Compound	Case	Theory	Remark	(0/-) thermodynamic transition level below the conduction band edge [eV]	(0/-) thermodynamic transition level above the valence band edge [eV]
O_i in amorphous InGaZnO$_4$ generated with a cooling rate of 3 K/ps	at a site where it rests at charge 0 as a peroxide ion, with O bonded to Ga at 2.06 Å, In at 2.37 Å, In at 2.44 Å, and O bonded to Ga at 1.86 Å, In at 2.44 Å	HSE06	a learned potential made the glass; not checked against measurements, and a related check on crystals missed; a single hole may be bound too weakly; one site in one model; includes a lasting rearrangement of the glass	0.42	2.16